Simulation summary

hexagonal RbSnBi (#186), O_i× defect, 24-atom supercell / HSE / theoretical gap between the highest occupied and lowest unoccupied levels 0.043 eV
wolframite-type InVO4, Zr_V defect, 1/4 substitution / r²SCAN / theoretical gap between the highest occupied and lowest unoccupied levels 0.440 eV
hexagonal SnGe2C (#187), V_Ge× defect (next to 4 Ge), 32-atom supercell / HSE / theoretical gap between the highest occupied and lowest unoccupied levels 0.000 eV
cubic Sr2CoNbO6 (#225), Cl_O defect, 1/24 substitution / DD-RSH-CAM / theoretical gap between the highest occupied and lowest unoccupied levels 2.570 eV / net magnetic moment of the simulation cell (spin only) 15 Bohr magnetons / highest spin moment of any atom 3.443 Bohr magnetons